crystal & space group & case & method & remark & result \\
\hline
C5H4N2O3S2 & No. 2 & at 1 GPa & DFT (LDA) & - & computed band gap 1.93 eV \\
Ca6TaSO7 & F-43m & - & CHGNet 0.3.0 (machine-learned potential) & - & shear modulus (Hill average) 27.17 GPa; Young's modulus (Hill average) 72.25 GPa; elastic constant C11 121.2 GPa; elastic constant C12 45.32 GPa; elastic constant C44 21.66 GPa; Poisson's ratio (Hill average) 0.330 \\
Pd4Cu3Ga & Fmmm & - & rMS-RPBEl & - & density of states within about 0.4 eV of the Fermi level 0.257 states/eV per atom \\
AlGaInN3 & No. 156 & - & PBE0 & - & computed band gap 2.63 eV \\
CH8N4O4Se & P-1 & - & rVV10 & - & computed smallest direct gap 3.686 eV \\
AlGa6Mg & No. 123 & at 5 GPa & HSEsol & doubtful: the k-mesh, or the interpolation on it, may be too coarse & density of states within about 0.2 eV of the Fermi level 0.293 states/eV per atom \\
YScNb3C4 & Cm & - & PET-OMAD-S (machine-learned potential) & - & volume 13.3 Å³/atom \\
AlGaSe3 & No. 36 & +2.4% (010) biaxial strain & rev-vdW-DF2 & - & volume 23.9 Å³/atom \\